First-principles data

crystal, symmetry, method, result
Ti3Ta2MoB4, Amm2, DFT (r2SCAN), number of electrons in occupied 3d states per Ti atom 2.9; normalized first moment of the occupied Ti 3d projected density of states about EF -1.61 eV; number of electrons in occupied 5d states per Ta atom 4.0; normalized first moment of the occupied Ta 5d projected density of states about EF -2.53 eV; number of electrons in occupied 4d states per Mo atom 5.2; normalized first moment of the occupied Mo 4d projected density of states about EF -2.61 eV
U2Nb3Ge4, Pnma, DFT (r2SCAN), number of electrons in occupied 6d states per U atom 2.9; normalized first moment of the occupied U 6d projected density of states about EF -2.78 eV; number of electrons in occupied 5f states per U atom 2.9; normalized first moment of the occupied U 5f projected density of states about EF -0.60 eV; number of electrons in occupied 4d states per Nb atom 4.2; normalized first moment of the occupied Nb 4d projected density of states about EF -2.09 eV
SrSc5In3, P6_3/mcm, DFT (r2SCAN), number of electrons in occupied 3d states per Sc atom 1.8; normalized first moment of the occupied Sc 3d projected density of states about EF -1.15 eV; number of electrons in occupied 5s states per In atom 1.3; normalized first moment of the occupied In 5s projected density of states about EF -5.71 eV; number of electrons in occupied 5p states per In atom 3.0; normalized first moment of the occupied In 5p projected density of states about EF -1.69 eV
Ti2CrPt2CuAl2, P-4m2, DFT (r2SCAN), number of electrons in occupied 3d states per Ti atom 2.9; normalized first moment of the occupied Ti 3d projected density of states about EF -2.54 eV; number of electrons in occupied 3d states per Cr atom 5.4; normalized first moment of the occupied Cr 3d projected density of states about EF -1.21 eV; number of electrons in occupied 5d states per Pt atom 8.9; normalized first moment of the occupied Pt 5d projected density of states about EF -4.75 eV
Fe6IrPt5, Immm, DFT (r2SCAN), number of electrons in occupied 3d states per Fe atom 6.5; normalized first moment of the occupied Fe 3d projected density of states about EF -3.89 eV; number of electrons in occupied 5d states per Ir atom 8.1; normalized first moment of the occupied Ir 5d projected density of states about EF -3.40 eV; number of electrons in occupied 5d states per Pt atom 9.0; normalized first moment of the occupied Pt 5d projected density of states about EF -4.19 eV
BaInIrO6, P312, DFT (r2SCAN), number of electrons in occupied 5d states per Ir atom 5.8; normalized first moment of the occupied Ir 5d projected density of states about EF -5.57 eV; number of electrons in occupied 2p states per O atom 4.9; normalized first moment of the occupied O 2p projected density of states about EF -2.75 eV
CuUO4 (copper uranate), P2_1/c, r²SCAN+U, number of electrons in occupied 3d states per Cu atom 9.1; DOS-weighted average of E − E_VBM over occupied Cu 3d states -3.39 eV; number of electrons in occupied 6d states per U atom 1.7; DOS-weighted average of E − E_VBM over occupied U 6d states -3.57 eV; number of electrons in occupied 5f states per U atom 2.5; DOS-weighted average of E − E_VBM over occupied U 5f states -2.12 eV
BiSnBS4, P2_1, r²SCAN+rVV10, number of electrons in occupied 2p states per B atom 2.3; number of electrons in occupied 3p states per S atom 4.5; DOS-weighted average of E − E_VBM over occupied S 3p states -2.87 eV
Sc2AgIn, P4/mmm, DFT (r2SCAN), number of electrons in occupied 5p states per In atom 2.8; normalized first moment of the occupied In 5p projected density of states about EF -2.37 eV
Mg5In4, P6_3/mcm, DFT (r2SCAN), number of electrons in occupied 5s states per In atom 1.6; normalized first moment of the occupied In 5s projected density of states about EF -5.28 eV; number of electrons in occupied 5p states per In atom 2.9; normalized first moment of the occupied In 5p projected density of states about EF -2.74 eV
NiP3, Im-3, DFT (r2SCAN), number of electrons in occupied 3d states per Ni atom 8.7; normalized first moment of the occupied Ni 3d projected density of states about EF -3.40 eV; number of electrons in occupied 3p states per P atom 3.4; normalized first moment of the occupied P 3p projected density of states about EF -5.04 eV
BaAlF6, Fm-3m, DFT (r2SCAN), number of electrons in occupied 5p states per Ba atom 5.9; DOS-weighted average of E − E_VBM over occupied Ba 5p states -8.48 eV; number of electrons in occupied 3p states per Al atom 0.4; DOS-weighted average of E − E_VBM over occupied Al 3p states -2.67 eV; number of electrons in occupied 2p states per F atom 5.8; DOS-weighted average of E − E_VBM over occupied F 2p states -1.45 eV